Computed values

aqueous reaction HOOCCOOH + Ga(OH)2(OGa(OH)2(H2O))(H2O) → Ga(OH)2(OC(O)(C(O)(OH)))(H2O) + Ga(OH)3(H2O), undissociated solutes at 1 mol L⁻¹ in pure water, no explicit solvent molecules by LC-ωPBE-D3(BJ)/SMD//B3LYP-D4 (remark: checked against only a few measurements) → free energy of reaction ΔGr (T = 25 °C) 16.6 kJ mol⁻¹
the aqueous reaction H3PO4 + GeH3(OH) → H2O + P(O)(OH)2(OGeH3), undissociated molecules at 1 mol/L in pure water, no explicit solvent by ωB97M-V/C-PCM//B3LYP-D4 (remark: checked against only a few measurements) → free energy of reaction ΔGr (T = 25 °C) -8.3 kJ mol⁻¹
aqueous reaction HOOCCOOH + Zn(OH)(OIn(OH)2(H2O))(H2O)2 → Zn(OH)(OC(O)(C(O)(OH)))(H2O)2 + In(OH)3(H2O), undissociated solutes at 1 mol L⁻¹ in pure water, no explicit solvent molecules by PBE0-D3(BJ)/SMD//B3LYP-D4 (remark: checked against only a few measurements) → free energy of reaction ΔGr (T = 25 °C) -12.7 kJ mol⁻¹
aqueous reaction H9FN6Si4 (SMILES F[Si]12N[SiH]3N[SiH](N[SiH](N3)N1)N2) + H2O → H11FN6OSi4 (SMILES N[SiH]1N[SiH]2N[SiH](N1)N[Si](O)(F)N2), undissociated solutes at 1 mol L⁻¹ in pure water, no explicit solvent molecules by ωB97M-V/C-PCM//B3LYP-D4 (remark: checked against only a few measurements) → free energy of reaction ΔGr (T = 25 °C) -91.0 kJ mol⁻¹
process Si(CH3)3(OSiF3) + HF → Si(OH)(CH3)3 + SiF4 in the aqueous phase, undissociated solutes at 1 mol L⁻¹ in pure water, no explicit solvent molecules by ωB97M-V/SMD//B3LYP-D4 (remark: checked against only a few measurements; the continuum hydrates HF too weakly) → free energy of reaction ΔGr (T = 25 °C) 0.4 kJ mol⁻¹, ΔE_elec of reaction 8.8 kJ mol⁻¹
process NH3 + Si(OH)3(NHSiH3) → SiH3(NH2) + Si(OH)3(NH2) in the aqueous phase, undissociated solutes at 1 mol L⁻¹ in pure water, no explicit solvent molecules by ωB97M-V/C-PCM//B3LYP-D4 (remark: checked against only a few measurements) → free energy of reaction ΔGr (T = 25 °C) 8.5 kJ mol⁻¹
the aqueous reaction HCl + Ge(OH)3(OGeF3) → GeF3Cl + Ge(OH)4, undissociated molecules at 1 mol/L in pure water, no explicit solvent by DLPNO-CCSD(T)/CBS//B3LYP-D4 plus ωB97M-V/SMD solvation (remark: checked against only a few measurements) → free energy of reaction ΔGr (T = 25 °C) -19.0 kJ mol⁻¹
process HCl + Si(OH)(SiH3)3 → SiCl(OH)(SiH3)2 + SiH4 in the aqueous phase, undissociated solutes at 1 mol L⁻¹ in pure water, no explicit solvent molecules by PBE0-D3(BJ)/SMD//B3LYP-D4 (remark: checked against only a few measurements) → free energy of reaction ΔGr (T = 25 °C) -89.3 kJ mol⁻¹
aqueous reaction H2O + Ga(OH)2(OGa(OH)2(H2O))(H2O) → Ga(OH)3(H2O) + Ga(OH)3(H2O), undissociated solutes at 1 mol L⁻¹ in pure water, no explicit solvent molecules by ωB97M-V/C-PCM//B3LYP-D4 (remark: checked against only a few measurements) → free energy of reaction ΔGr (T = 25 °C) 45.7 kJ mol⁻¹
process H2O2 + Ge(SiH3)4 → H2O + Ge(SiH3)3(OSiH3) in the aqueous phase, undissociated solutes at 1 mol L⁻¹ in pure water, no explicit solvent molecules by LC-ωPBE-D3(BJ)/SMD//B3LYP-D4 (remark: checked against only a few measurements) → free energy of reaction ΔGr (T = 25 °C) -391.3 kJ mol⁻¹
reaction HCl + Sc(OH)2(NHSc(OH)2(H2O))(H2O) → Sc(OH)2(NH2)(H2O) + ScCl(OH)2(H2O) in water, undissociated solutes at 1 mol L⁻¹ in pure water, no explicit solvent molecules by ωB97M-V/C-PCM//B3LYP-D4 (remark: checked against only a few measurements) → free energy of reaction ΔGr (T = 25 °C) -115.3 kJ mol⁻¹
reaction HCl + In(OH)2(OGa(OH)2(H2O))(H2O) → Ga(OH)3(H2O) + InCl(OH)2(H2O) in water, undissociated solutes at 1 mol L⁻¹ in pure water, no explicit solvent molecules by ωB97M-V/C-PCM//B3LYP-D4 (remark: checked against only a few measurements) → free energy of reaction ΔGr (T = 25 °C) -47.0 kJ mol⁻¹
process HF + SiH(GeH3)3 → SiF(GeH3)3 + H2 in the aqueous phase, undissociated solutes at 1 mol L⁻¹ in pure water, no explicit solvent molecules by DLPNO-CCSD(T)/CBS//B3LYP-D4 plus ωB97M-V/SMD solvation (remark: checked against only a few measurements; the continuum hydrates HF too weakly) → free energy of reaction ΔGr (T = 25 °C) -68.4 kJ mol⁻¹
process S(O)2(OH)(OOH) + SiH2(GeH3)2 → H2SO4 + SiH2(GeH3)(OGeH3) in the aqueous phase, undissociated solutes at 1 mol L⁻¹ in pure water, no explicit solvent molecules by DLPNO-CCSD(T)/CBS//B3LYP-D4 plus ωB97M-V/SMD solvation (remark: checked against only a few measurements) → free energy of reaction ΔGr (T = 25 °C) -444.3 kJ mol⁻¹
the aqueous reaction H2O + SiH(OH)2(SiH3) → SiH(OH)3 + SiH4, undissociated molecules at 1 mol/L in pure water, no explicit solvent by LC-ωPBE-D3(BJ)/SMD//B3LYP-D4 (remark: checked against only a few measurements) → free energy of reaction ΔGr (T = 25 °C) -118.0 kJ mol⁻¹
process S(O)2(OH)(OOH) + Ge(OH)2(SiH3)2 → H2SO4 + Ge(OH)2(SiH3)(OSiH3) in the aqueous phase, undissociated solutes at 1 mol L⁻¹ in pure water, no explicit solvent molecules by ωB97M-V/C-PCM//B3LYP-D4 (remark: checked against only a few measurements) → free energy of reaction ΔGr (T = 25 °C) -478.3 kJ mol⁻¹
H3PO4(aq) + Ga(OH)2(AsH2)(H2O)(aq) → P(O)(OH)2(OGa(OH)2(H2O))(aq) + AsH3(aq), undissociated solutes at 1 mol L⁻¹ in pure water, no explicit solvent molecules by ωB97M-V/SMD//B3LYP-D4 (remark: checked against only a few measurements) → free energy of reaction ΔGr (T = 25 °C) -39.3 kJ mol⁻¹, ΔE_elec of reaction -46.7 kJ mol⁻¹
aqueous reaction H2O + H12N4O2Si4 (SMILES O[Si]1(O)N[SiH2]N[SiH2]N[SiH2]N1) → Si(OH)3(NHSiH2NHSiH2NHSiH2NH2), undissociated solutes at 1 mol L⁻¹ in pure water, no explicit solvent molecules by DLPNO-CCSD(T)/CBS//B3LYP-D4 plus ωB97M-V/SMD solvation (remark: checked against only a few measurements) → free energy of reaction ΔGr (T = 25 °C) -13.2 kJ mol⁻¹
aqueous-phase reaction between HF and Hf(OH)3(OAl(OH)2(H2O)) producing Al(OH)3(H2O) and HfF(OH)3, undissociated solutes at 1 mol L⁻¹ in pure water, no explicit solvent molecules by PBE0-D3(BJ)/SMD//B3LYP-D4 (remark: checked against only a few measurements; the continuum hydrates HF too weakly) → free energy of reaction ΔGr (T = 25 °C) -37.2 kJ mol⁻¹
process HCl + Si(NH2)(NHSiH3)3 → NH3 + SiCl(NHSiH3)3 in the aqueous phase, undissociated solutes at 1 mol L⁻¹ in pure water, no explicit solvent molecules by PBE0-D3(BJ)/SMD//B3LYP-D4 (remark: checked against only a few measurements) → free energy of reaction ΔGr (T = 25 °C) -51.4 kJ mol⁻¹
process Si(OCH3)(OSiH3)3 + HF → SiF(OCH3)(OSiH3)2 + SiH3(OH) in the aqueous phase, undissociated solutes at 1 mol L⁻¹ in pure water, no explicit solvent molecules by PBE0-D3(BJ)/SMD//B3LYP-D4 (remark: checked against only a few measurements; the continuum hydrates HF too weakly) → free energy of reaction ΔGr (T = 25 °C) -25.6 kJ mol⁻¹
aqueous reaction HF + H16Si10 (SMILES [SiH2]1[SiH]2[SiH2][SiH]3[SiH2][SiH]1[SiH2][SiH]([SiH2]2)[SiH2]3) → H15FSi10 (SMILES F[Si]12[SiH2][SiH]3[SiH2][SiH]([SiH2][SiH]([SiH2]3)[SiH2]1)[SiH2]2) + H2, undissociated solutes at 1 mol L⁻¹ in pure water, no explicit solvent molecules by DLPNO-CCSD(T)/CBS//B3LYP-D4 plus ωB97M-V/SMD solvation (remark: checked against only a few measurements; the continuum hydrates HF too weakly) → free energy of reaction ΔGr (T = 25 °C) -64.7 kJ mol⁻¹
the aqueous reaction SiF(OSiH3)3 + H3PO4 → HF + Si(OSiH3)3(OP(O)(OH)2), undissociated molecules at 1 mol/L in pure water, no explicit solvent by PBE0-D3(BJ)/SMD//B3LYP-D4 (remark: checked against only a few measurements; the continuum hydrates HF too weakly) → free energy of reaction ΔGr (T = 25 °C) 37.1 kJ mol⁻¹
process HBr + InCl2(NH2)(H2O) → NH3 + InBrCl2(H2O) in the aqueous phase, undissociated solutes at 1 mol L⁻¹ in pure water, no explicit solvent molecules by ωB97M-V/C-PCM//B3LYP-D4 (remark: checked against only a few measurements) → free energy of reaction ΔGr (T = 25 °C) -46.3 kJ mol⁻¹